Calculated properties

According to r2SCAN, Ga solute in TaC (Fm$\bar{3}$m) (Δμ$_{i}$ ≤ 0 and vacancy E$_{f}$ ≥ 0 as the only bounds on the rich limits, no limits from other compounds) (remark: this method missed its lab check) has a Q (V_C mechanism, equilibrium, Ta-rich, from the most stable site) of 4.39 eV and a Q (V_C mechanism, equilibrium, C-rich, from the most stable site) of 6.28 eV.